ReP₃ [Pnma] by r²SCAN → E_form -0.41 eV atom⁻¹
VCrZnO₅ [C2/c] by r2SCAN+U → E_form -2.17 eV atom⁻¹
Sc₃BiCaTe₄ [P2/m] by r²SCAN → E_form -1.40 eV atom⁻¹
AgNdTe₂ [P3̄m1] by r²SCAN → E_form -1.09 eV atom⁻¹
MoCrO₄ [C2/m] by r2SCAN+U → E_form -2.12 eV atom⁻¹
KAg2PbTe4 [I4mm] by r²SCAN → E_form -0.41 eV atom⁻¹
Tl2AuBr3 [R-3] by r2SCAN+rVV10 → E_form -0.61 eV atom⁻¹
BaGdMnAsTe2 [Cmcm] by r²SCAN → E_form -1.47 eV atom⁻¹
CuF3 [R-3] by r2SCAN+rVV10 → E_form -1.64 eV atom⁻¹
BSF [R3m] by rev-vdW-DF2 → E_form -1.52 eV atom⁻¹
CrBi₂Ba₃O₃ [P6̄m2] by r²SCAN → E_form -1.97 eV atom⁻¹
Al₂Fe₃Th [P6/mmm] by r²SCAN → E_form -0.20 eV atom⁻¹
CrO (chromium(II) oxide) [R3̄m] by HSE → E_form -1.92 eV atom⁻¹
Sb₃S₂Cl₅ [I4̄3m] by r²SCAN → E_form -0.63 eV atom⁻¹
GdHBr [R3̄m] by r2SCAN+rVV10 → E_form -1.33 eV atom⁻¹
BaAuSeF [Cmme] by r2SCAN+rVV10 → E_form -2.25 eV atom⁻¹
Mn₂CrK₃P₃ [Cmme] by r²SCAN → E_form -0.61 eV atom⁻¹
SnNi [P6₃/mmc] by GGA-PBE → E_form -0.25 eV atom⁻¹; vs expt.: SnNi (phase not stated): formation enthalpy = -62.7 kJ/mol, or -0.325 eV/atom (298 K)
Pd2ZnAl2 [P-3m1] by r²SCAN → E_form -0.67 eV atom⁻¹
Ti₂TlF₇ [I4/mmm] by r²SCAN → E_form -3.26 eV atom⁻¹
N₂H₈S₄ [C2] by r2SCAN+rVV10 → E_form -0.29 eV atom⁻¹; vs expt.: NH4S2 (phase not stated): formation enthalpy = -34.5 kcal/mol, or -0.214 eV/atom
rutile NbO2 [P42/mnm] by r²SCAN → E_form -2.74 eV atom⁻¹; vs expt.: formation enthalpy = -797 kJ/mol, or -2.75 eV/atom (rutile type)
PtNi₂Mg₄O₈ [C2/m] by r2SCAN+U → E_form -1.98 eV atom⁻¹
MgBeScF7 [R3] by HSE → E_form -3.75 eV atom⁻¹